{"compound": "Ba8Sr6Ni", "space_group": "R-3", "method": "r2SCAN meta-GGA", "m(Sr) [Bohr magnetons]": 0.04, "m(Ni) [Bohr magnetons]": 0.04}